Calculated properties

Task: estimate the r2SCAN+rVV10//rev-vdW-DF2 result for CH3N(ads) → CH3(ads) + N(ads) on the Mo(111) surface (remark: the same calculation in rev-vdW-DF2 missed its lab check).
Answer: activation energy from the adsorbed reactant 1.13 eV

Q: What does r2SCAN+rVV10//rev-vdW-DF2 give for the reaction Ru(CH2CHCHCH2)(PhEt)* → Ru(CH2CHCHCH)(PhEt)* + H* on Ru(0001) precovered with 7.5 H per nm² (1.59 nm² cell, PhEt: ethylbenzene) (remark: the same calculation in rev-vdW-DF2 missed its lab check on clean surfaces' barriers; the barrier may be far too high, as the path may not begin at the reactant's lowest pose)?
A: The activation energy from the adsorbed reactant is 0.82 eV, the apparent activation energy relative to the gas-phase reactant is -2.80 eV and the ΔEa,app (covered − clean), with gas-phase reference states is 0.68 eV.